Computed values

Calculations on interstitial O near the interface of Al2O3 on As-terminated In0.5Ga0.5As(001) (3.1 Å into the In0.5Ga0.5As from interface 1, the upper As-terminated (001) face of In0.5Ga0.5As against Al2O3, bonded to 1 As + 1 Ga at charge 0, bonded to 1 Al + 1 Ga at charge -2) with TASK (remark: one site in one model; its depth differs with its charge; the same calculation in HSE06 missed its lab check) yield a transition level above valence band of In0.5Ga0.5As (0/-2) of 0.47 eV.